When Al$_{19}$O$_{24}$ (space group R-3, no. 148) is calculated with r2SCAN+rVV10, the computed electronic band gap is 0.00 eV.
When Rb$_{3}$GdSc$_{2}$O$_{6}$ (space group P6$_{3}$/mcm, no. 193) is calculated with an estimate of Ce³⁺'s light (r2SCAN+U ΔSCF and a learned potential's force constants), the estimated Stokes shift of the Ce³⁺ emission is 0.29 eV and the estimated PL linewidth of each Ce(III) doublet component at T = 300 K is 239 meV.
We ran HSEsol on Mg$_{11}$GaSe$_{8}$S$_{4}$ (space group P1, no. 1) and found that its computed band gap with SOC is 1.56 eV and its E$_{compound}$ − E$_{competing}$ phases is 92 meV/atom.
We ran HSE06 on AgAl3P2S2 (space group Pmc21) and found that its valence band complexity factor N$_{v}$*K* from HSE06 is 1.8, its minimum effective mass of holes over all directions at the HSE06 level is 0.41 m0, its m$_{h}$* in the heaviest direction (HSE06) is 13.49 m0, its smallest HSE06 direct gap between the top two valence bands near the band edge is 0.08 eV, its assured N$_{v}$*K* for holes (HSE06) is 1.8 and its assured HSE06 hole DOS effective mass is 1.50 m0.
We ran r2SCAN on an ordered Sn$_{0.1}$Si$_{0.9}$(10-1) slab (space group Cc, no. 9) (remark: may be polar) and found that its specific surface energy is 1.45 J/m2.
When CuAlSi$_{2}$P$_{4}$ (space group I-4, no. 82) is calculated with r2SCAN, the computed lowest direct bandgap is 1.22 eV.
We ran r2SCAN+rVV10 on TlGeF3 (space group R3m) and found that its volume is 18.4 A^3/atom.
We ran r2SCAN on a BiHf$_{4}$Zr$_{3}$O$_{16}$(01-2) slab (space group P1, no. 1) (remark: may be polar) and found that its specific surface energy is 1.25 J/m2.
When BaSc$_{2}$OsGe (space group P4/nmm, no. 129) is calculated with r2SCAN, the bulk modulus K is 57 GPa.
When a Cs$_{2}$SnTe$_{3}$(20-1) slab (space group C2/m, no. 12) is calculated with r2SCAN, the specific surface energy is 0.13 J/m2.
We ran HSE06 on NiTiTeO6 (space group P312) and found that its volume is 10.9 A^3/atom.
We ran r2SCAN on a K$_{2}$Ca(HF$_{2}$)$_{4}$(001) slab (space group P4/nnc, no. 126) and found that its specific surface energy is 0.25 J/m2.